Simulation summary

an extra O atom in amorphous Ti47N33O20 (in one cell, at the highest saddle of the easiest endless path, with nearby atoms Ti 1.93, Ti 2.00, Ti 2.08, Ti 2.15 Å away, without zero-point energy) was studied in r²SCAN (remark: not checked against measurements; the glass itself settled at a site, which makes this unsure; a most stable site has a host atom moved to another place, and a lower one may have been missed; an unconverged hop may be higher; exchange with the host's own atoms wasn't searched, and may be easier; for H in metallic glasses such barriers are mostly above the measured ones; a learned potential made the glass), where its E_a for diffusion equals 3.19 eV.